First-principles data

H-terminated Si(100)-(2×1), one H per surface dimer atom, H2O adsorbed on a full inhibitor layer of butylphosphonic acid (bound by BuPO3H2 + H* → PC4H10O3* + H2; 5.1 per nm²), at a gas pressure of 10 Pa, in a 1.18 nm² simulation cell
functional: transition-state theory on ωB97M-V//r2SCAN+rVV10
remark: r2SCAN+rVV10 missed its lab check on layers' densities and losses
common logarithm of the fraction of sites occupied by the intact molecule at equilibrium at 250 °C, disregarding reactions: -8.0

pristine (100) surface of TiN, MoCl5 adsorbed on a full inhibitor layer of butylsilane (bound by SiH3(nBu) → SiC4H11* + ½ H2; 5.6 per nm²), less one molecule per cell,, at a gas pressure of 10 Pa, in a 1.78 nm² simulation cell
functional: transition-state theory on optB88-vdW//r2SCAN+rVV10
remark: not checked against measurements; the adsorbed precursor is ionized, so this holds only at about one per cell; with estimated vibrations
common logarithm of the fraction of sites occupied by the intact molecule at equilibrium at 400 °C, disregarding reactions: -5.0

clean (111) surface of iridium, tetrakis(dimethylamido)hafnium adsorbed on a full inhibitor layer of aniline (bound by aniline → aniline*; 1.3 per nm²), surface cell area 1.59 nm²
functional: r2SCAN+rVV10
d$_{min}$(N_molecule–H_inhibitor): 2.01 Å
Hf height of the precursor above the pristine layer's top heavy atom: 2.5 Å
Bader charge of the adsorbate: -0.03 e

clean (0001) surface of ruthenium, reaction [C6H5N]H* + Hf(OtBu)4 → [C6H5N]Hf(OtBu)3* + tBuOH (Hf(OtBu)4 = tetrakis(tert-butoxo)hafnium) at a full inhibitor layer of aniline (bound by aniline → C6H6N* + ½ H2; 1.9 per nm²), at a gas pressure of 10 Pa, in a 1.57 nm² simulation cell
functional: transition-state theory on optB88-vdW//r2SCAN+rVV10
remark: not checked against measurements; with estimated vibrations
log10 of the net rate per site in s⁻¹ at 150 °C, for this reaction in the absence of competing ones: 3.9
log10 of the net rate per site in s⁻¹ at 250 °C, for this reaction in the absence of competing ones: 3.2
log10 of the net rate per site in s⁻¹ at 350 °C, for this reaction in the absence of competing ones: 1.9